DFT results

Calculations on Tl3Mn2PuSe6 [C2/m] with r2SCAN+rVV10 yield a N(E_F) including spin-orbit coupling of 0.31 per eV per atom. With r2SCAN meta-GGA, we obtain for Hf2Ir3Si [R-3m] a minimum Ir–Si interatomic distance of 2.48 Å and a minimum Hf–Ir interatomic distance of 2.85 Å. With r2SCAN meta-GGA, we obtain for Ag2AuZn6 [C2/m] an ε′(633 nm) of -22 and an optical dielectric constant (imaginary part, 633 nm) of 11. With r2SCAN meta-GGA, we obtain for Y4GeAs2 [I-42d] a N(E_F) of 0.55 per eV per atom. With r2SCAN+rVV10, we obtain for Pt5RhSe12 [C2/m] a product of resistivity and electron mean free path along the least favourable axis of 107 ×10⁻¹⁶ Ω m². Calculations on Y2CrO5 [Pnma] with r2SCAN+U shifted to the HSE06 gap yield a threshold energy for direct absorption of 1 per micrometer of 3.43 eV, a calculated blueshift of the absorption onset from the bandgap of 0.49 eV, a threshold energy for direct absorption of 10 per micrometer of 4.45 eV, an absorption coefficient at 589 nm from direct transitions of 0.00 per μm and a theoretical maximum power conversion efficiency of a 0.5 μm thick solar cell from direct absorption of 1.2 %. Calculations on Li2PrIrH8 [P-3m1] with HSE06 hybrid DFT (remark: 4f levels left out) yield a calculated minimum direct energy gap of 2.91 eV, a calculated energy gap including spin-orbit interaction of 2.58 eV and a calculated direct band gap with SOC of 2.81 eV. Calculations on calcite-type GaBO3 with r2SCAN meta-GGA yield a compression modulus of 215 GPa.